DFT results

According to r²SCAN, tetragonal Ba₂AgScO₄ (space group P4/mmm) (temperature: 300 K) has a 100 × F_cubic/F_harmonic at classical thermal displacements of 17, a percent of heat-carrying phonon scattering due to four-phonon processes of 11 and a percentage contribution of tunneling to thermal conductivity of 8.

At the r²SCAN level, jadeite (NaAlSi₂O₆) (space group C2/c) (temperature: 300 K) shows a 100 × F_cubic/F_harmonic at classical thermal displacements of 13, a percent of heat-carrying phonon scattering due to four-phonon processes of 11 and a percentage contribution of tunneling to thermal conductivity of 7.

At the r²SCAN+rVV10 level, tetragonal Sr₂CuO₂Br₂ (space group I4/mmm) (temperature: 600 K) shows a 100 × F_cubic/F_harmonic at classical thermal displacements of 25, a percent of heat-carrying phonon scattering due to four-phonon processes of 13 and a percentage contribution of tunneling to thermal conductivity of 9.

According to r²SCAN, monoclinic Sr₂CaAl₂P₄ (space group C2/m) (temperature: 600 K) has a 100 × F_cubic/F_harmonic at classical thermal displacements of 26, a percent of heat-carrying phonon scattering due to four-phonon processes of 13 and a percentage contribution of tunneling to thermal conductivity of 11.